Simulation summary

At the r2SCAN+SOC level, the (100) surface of Ir8Cu (I4/mmm) (16.2 Å film) shows a density of states within about 0.2 eV of the Fermi energy of 1.156 states/eV per atom. At the HSE06+D3(BJ) level, a 2D slab of V₂MoSe₆ (No. 12) (thickness of 2 layers) (remark: doubtful) shows a density of states within about 0.2 eV of the Fermi energy of 0.168 states/eV per atom. According to MS1, Ba₆NiAu (112̄0) (No. 163) (7.7 Å thick layer) has a density of states within about 0.2 eV of the Fermi energy of 0.985 states/eV per atom. According to GGA-PBEsol, Ti₄Fe (110) (No. 87) (15.0 Å thick layer) has a density of states within about 0.2 eV of the Fermi energy of 1.213 states/eV per atom. At the rVV10 level, YGaI (No. 164) shows a density of states within about 0.2 eV of the Fermi energy of 0.196 states/eV per atom. According to GGA-PBEsol, Sc₃Ir₂Sn (No. 123) has a density of states within about 0.2 eV of the Fermi energy of 0.433 states/eV per atom, a Voigt–Reuss–Hill shear modulus of 53.87 GPa, a polycrystalline Young's modulus (Hill) of 139.9 GPa, an elastic constant C11 of 237.7 GPa, an elastic constant C12 of 57.74 GPa and an elastic constant C13 of 73.70 GPa. According to SG4, ScMo₂Al₄ (No. 139) has a density of states within about 0.2 eV of the Fermi energy of 0.506 states/eV per atom. According to HSE, Hf₂Co₃Ge (101̄0) (No. 194) (12.9 Å thick layer) has a density of states within about 0.2 eV of the Fermi energy of 0.498 states/eV per atom. At the HSE12s level, SrPt₂Si (112̄0) (No. 180) (7.2 Å thick layer) shows a density of states within about 0.2 eV of the Fermi energy of 0.447 states/eV per atom. At the r2SCAN+D3(BJ) level, Ti₆Sn₂O (111) (No. 225) (19.1 Å thick layer) shows a density of states within about 0.2 eV of the Fermi energy of 1.178 states/eV per atom. At the HSE12 level, BaCd₂ (110) (No. 74) (8.8 Å thick layer) shows a density of states within about 0.2 eV of the Fermi energy of 0.688 states/eV per atom. According to HSE, MgY₂Se₃ (001) (No. 139) (8.6 Å thick layer) has a density of states within about 0.2 eV of the Fermi energy of 0.489 states/eV per atom. According to GGA-PBEsol, Ta₃MnRu₂ (No. 123) has a density of states within about 0.2 eV of the Fermi energy of 0.835 states/eV per atom, a Voigt–Reuss–Hill shear modulus of 92.77 GPa, a polycrystalline Young's modulus (Hill) of 249.2 GPa, an elastic constant C11 of 439.6 GPa, an elastic constant C12 of 169.1 GPa and an elastic constant C13 of 202.3 GPa. According to HSE, tin ditelluride (101̄1) (No. 164) (9.3 Å thick layer) has a density of states within about 0.2 eV of the Fermi energy of 0.666 states/eV per atom. According to HSE, Ca₆Zn₅Ga (010) (No. 65) (15.3 Å thick layer) has a density of states within about 0.2 eV of the Fermi energy of 0.573 states/eV per atom. At the MVS level, TiMnRuSn (No. 216) (remark: doubtful) shows a density of states within about 0.2 eV of the Fermi energy of 1.098 states/eV per atom, a Fermi velocity averaged over the Fermi surface of 2.450 10⁵ m/s, a spin polarization P close to the Fermi level of -39.53 % and a maximum local spin moment of 3.116 μ_B. According to r2SCAN+SOC, Ag₃Cu (110) (No. 123) (6.0 Å thick layer) (remark: doubtful) has a density of states within about 0.2 eV of the Fermi energy of 0.392 states/eV per atom. According to r²SCAN, MoCo₂Al (No. 225) has a density of states within about 0.2 eV of the Fermi energy of 0.572 states/eV per atom, a Fermi velocity averaged over the Fermi surface of 3.000 10⁵ m/s, a spin polarization P close to the Fermi level of 94.04 % and a maximum local spin moment of 1.346 μ_B. At the r²SCAN level, a (0001) film of MgGa2 (about 10 Å thick) (remark: doubtful) shows a density of states within about 0.2 eV of the Fermi energy of 0.373 states/eV per atom. At the HSE level, NbRuRhAl (110) (No. 99) (6.3 Å thick layer) shows a density of states within about 0.2 eV of the Fermi energy of 0.368 states/eV per atom. At the HSE level, Fe₂Al (110) (No. 141) (7.6 Å thick layer) shows a density of states within about 0.2 eV of the Fermi energy of 0.307 states/eV per atom, a spin polarization P close to the Fermi level of -13.84 % and a maximum local spin moment of 3.113 μ_B. At the r²SCAN level, Ba2Ir2BGe2 (C2/m) shows a density of states within about 0.2 eV of the Fermi energy of 0.336 states/eV per atom. According to r2SCAN+SOC, Mg₆IrPd₂ (0001) (No. 164) (8.5 Å thick layer) (remark: doubtful) has a density of states within about 0.2 eV of the Fermi energy of 0.385 states/eV per atom. According to optB88-vdW, MnIr₃Al₂ (101̄0) (No. 164) (7.3 Å thick layer) has a density of states within about 0.2 eV of the Fermi energy of 0.700 states/eV per atom, a spin polarization P close to the Fermi level of 12.47 % and a maximum local spin moment of 3.203 μ_B.